First-principles data

Q: What does r2SCAN meta-GGA give for tetragonal Al4 Cu1 Ti5 (P4/m, No. 83)?
A: The average formation energy E_f for a vacancy set is 1.98 eV.